Calculated properties

Crystal & Symmetry & Theory & Result \\
\hline
Al1 B3 Ni6 & Cmc2₁, #36 & r2SCAN meta-GGA & 400–700 nm absorption cross section per volume of a sphere in water in the small-particle limit 18 μm²/μm³; 700–1350 nm absorption cross section per volume of a sphere in water in the small-particle limit 5.6 μm²/μm³ \\
As1 Co1 Ge1 Pt1 & P3m1, #156 & r2SCAN meta-GGA & minimum Co–As interatomic distance 2.37 angstrom; minimum Co–Ge interatomic distance 2.45 angstrom; minimum Pt–Ge interatomic distance 2.54 angstrom \\